Simulation summary

compound  symmetry  case  measured  functional  remark  surface energy γ [J/m²]
2H-silver  -  (0001) slab, 14.5 Å thin film  Ag (Fm-3m): mean surface energy = 1.14 J/m² (crystal-vapor)  WC  doubtful: it includes the strain energy of another functional's geometry  0.98
zinc-blende GaN  F-43m  (110) surface, 8.0 Å film  -  PBE+D3(BJ)  doubtful: it includes the strain energy of another functional's geometry  2.07
omega-phase titanium  -  (11-20) slab, 11.3 Å thin film  Ti (phase not stated): mean surface energy = 1.69 J/m² (at melting point)  PW91  -  2.15
Re<sub>2</sub>Cr  P-3m1, trigonal  (0001) slab, 13.1 Å thin film  -  GGA-PBE  doubtful  2.24